Simulation summary

crystal	case	functional	remark	reaction energy ΔE for taking up the ligand [eV]
fivefold site of ScF₃(100)	reaction Sc(acac)* + F* + Hacac(g) → Sc(acac)2* + HF(g) at a top Sc atom (originally bonded to 5 F), 1.62 nm² cell	ωB97M-V//r2SCAN+rVV10	not checked against measurements; a state may be metastable; crowded by its periodic images	0.26
clean α-Al₂O₃(0001) surface	reaction AlCl3* + PMe3(g) → AlCl3(PMe3)* at a top Al atom (originally bonded to 3 O), 1.37 nm² cell	rev-vdW-DF2//r2SCAN+rVV10	not checked against measurements; a state may be metastable	1.09